First-principles data

Compound  Case  Theory  Remark  Core-level Hf 4f7/2 binding energy (from the vacuum level of the adsorbate-free surface, calibrated to one measured line) [eV]
amorphous HfO2 with a surface OH density of 6.7 nm⁻²  surface Hf atom (bonded to 5 O, and to F of the adsorbate; 1.3 Å below the adsorbate-free surface's top heavy atom) beside reacted F2 (split into 2 × F (on Hf)), areal coverage of 0.84 per square nanometer  HSE06 ΔSCF on r2SCAN+rVV10 geometries  its lab check passed, but had no case like this; one small patch, and a learned potential made the glass; its calibration, in a metal, may not carry over; other products may be lower; less sure for a transition metal in a compound  21.41